Computed values

We ran r2SCAN on interstitial H in a stack of monoclinic HfO2(010) between Mo(110) electrodes with 5.6 more O per nm² (1.6 Å from the electrode's outer plane at interface 1, 9.4×10¹³ per cm²) (remark: one site in one model; not checked against measurements) and found that its formation energy with the electron reservoir at the electrode Fermi level and H2 molecules as the atomic reservoir is -0.61 eV. When the displacement of 2 H2O from aqueous [Bi(NH3)4(H2O)4]³⁺ by one NH3 to form [Bi(NH3)5(H2O)2]³⁺ is calculated with ωB97M-V/C-PCM//B3LYP-D4 with no outer waters (remark: the same calculation in ωB97M-V/SMD missed its lab check), the log₁₀ K_bind (25 °C) is 1.0. We ran r2SCAN on polar orthorhombic (Pca21) Hf0.5Zr0.5O2 with Cr on 12.5% of the cation sites and compensating vacancies on 3.12% of the O sites (stress-free, one quasi-random Hf14Zr14Cr4O62 cell) and found that its mean static dielectric constant at fixed strain is 23.6, its static dielectric constant along the long a axis at fixed strain is 19.8, its static dielectric constant along b at fixed strain is 24.2 and its static dielectric constant along the polar c axis at fixed strain is 26.8. We ran r2SCAN on r2SCAN+rVV10 geometries on an O atom (bonded to C, and to Al of the surface) of intact adsorbed CF3COOH on pristine NiAl(110) (coverage 1.08 per nm²) and found that its ground-state partial charge on O from Bader analysis is -1.34 e, its final-state partial charge on O from Bader analysis, including the charge of the core hole is -0.81 e and its Bader electrons gained by the adsorbate upon core-hole creation (overestimates the charge transfer) is 0.50. We ran CCSD(T)//PBE0-D3(BJ) on the gas-phase reaction InCp3 + H2O → InCp2(OH) + CpH (remark: not checked against measurements) and found that its reaction enthalpy at 298 K is 21.8 kJ mol⁻¹. We ran RPBE on rescaled r2SCAN geometries on one chlorine atom introduced into the amorphous WN structure (in one cell, at the highest saddle of the easiest endless path, with nearby atoms W 2.18, N 2.28, W 2.41, W 2.68 Å away, without zero-point energy) (remark: not checked against measurements; for H in metallic glasses such barriers are mostly above the measured ones; a learned potential made the glass) and found that its permeation activation energy (per atom, referenced to gas-phase Cl2) is 5.07 eV. When an In atom (with a share of the trapped electrons; neighbours O at 2.10, 2.17, 2.38 and 2.42 Å; nearest metal In at 2.81 Å; 3.99 Å from the defect) at interstitial H (charge -1; as a hydroxyl; nearest metals Zn at 2.3 Å, Zn at 2.4 Å, Ga at 2.5 Å, In at 2.7 Å and In at 3.0 Å) in amorphous 1:2:1 indium-gallium-zinc oxide is calculated with HSE06 ΔSCF on r2SCAN geometries (remark: not checked against measurements; a learned potential made the glass; metals trap two of the electrons, and in HSE06 such forms are almost never as stable as charge +1; without the cell's charged background, about 0.2 eV higher per unit of positive charge), the EB(In 3d) − ⟨EB(In 3d, defect-free film)⟩ is -0.50 eV. When Cu at an interstitial site (Cu_i) in 4H-SiC (4H polytype, charge +1, atom: C with 4 Si at 1.85 to 1.99 Å and 1 Cu at 1.96 Å, 2.0 Å from the defect) is calculated with r2SCAN, the ground-state q_Bader(C) is -2.63 e and the Bader charge difference Δq of C (defective minus pristine crystal) is 0.14 e.